Computed values

According to r²SCAN+D3(BJ)-ATM, orthorhombic AsBiCa2Cd [Cmc21, #36] has a volume of 28 Å³ per atom. At the r2SCAN meta-GGA level, the (110) surface of cubic CuInMgPt [F-43m, #216] (11.2 Å slab) shows a DOS within ~0.2 eV of E_F of 0.333 states/eV per atom. According to r2SCAN meta-GGA, Be substituting for B in K2LiBO3 [C2] (1 in 4) has a unit-cell edge length a of 8.770 Å, a lattice parameter b of 6.138 Å, a unit-cell parameter c of 7.290 Å, an average distance from the dopant site to its 3 nearest neighbors of 1.524 Å and a relative change in volume per atom of 1.469 %. At the GAM level, an In-for-Si substitution in hexagonal AuLuSi [P-6m2, #187] (1 in every 8 substituted) (remark: doubtful: it includes the strain energy of another functional's geometry) shows a substitutional energy of 1.0 eV.